Simulation summary

Within VASP (PBEsol), GaAs, doped with 10^18.1 cm⁻³ Be, grown at 900 °C with anion share 0.5 is found to have a common logarithm of the number of holes per cubic centimeter of 18.08, an acceptor level E<sub>A</sub> of 0.0202 eV and a chemical potential excess over saturation of -1.17 eV.